Crystal & Symmetry & System & Functional & Result & expt. \\
\hline
wurtzite MgS & - & (0001) in-plane biaxial strain of -0.8% & PBEsol & lowest optical phonon at the zone centre (negative if imaginary) 82.32 cm⁻¹; mean electronic relative permittivity 4.114; long-wavelength refractive index (mean over directions) 2.028; birefringence (extraordinary less ordinary index) 0.027 & unstrained MgS (B1, Fm-3m): refractive index = 2.271 (at 589 nm); unstrained MgS (rock-salt, Fm-3m): electronic permittivity = 5.11 \\
chromium niobium nitride Cr4NbN5 & Immm & - & PET-OMat-S (machine-learned potential) & lowest optical phonon at the zone centre (negative if imaginary) -71.11 cm⁻¹ & - \\
molybdenum telluride MoTe2 & - & 2D sheet, both in-plane lattice constants changed by +3.6% & Stillinger-Weber (force field) & lowest optical phonon at the zone centre (negative if imaginary) 117.2 cm⁻¹ & - \\
CdZnO2 & P-4m2 & +3% shear strain between [110] and [001] & PET-OMAD-S (machine-learned potential) & lowest optical phonon at the zone centre (negative if imaginary) 92.62 cm⁻¹ & - \\
AuSn2 & Fm-3m & on the lattice of AuAl2 & PET-MAD-S 1.6 (machine-learned potential) & lowest optical phonon at the zone centre (negative if imaginary) 200.4 cm⁻¹ & - \\
hafnium sulfide HfS2 & P-3m1 & same cell size and shape as NbS2 & PBE+D3(BJ) & lowest optical phonon at the zone centre (negative if imaginary) 155.9 cm⁻¹ & - \\
CoNiTe2 & P-3m1 & +2% uniaxial strain along [0001] & r2SCAN & lowest optical phonon at the zone centre (negative if imaginary) 92.07 cm⁻¹ & - \\
SnGe6Pb & P3m1 & - & PET-OMat-S (machine-learned potential) & lowest optical phonon at the zone centre (negative if imaginary) 22.62 cm⁻¹ & - \\